{"compound": "tetragonal Mn3Co4Pb", "space_group": "I4/mmm", "method": "PET-OMat-S (machine-learned potential)", "volume [Å³ per atom]": 12.7}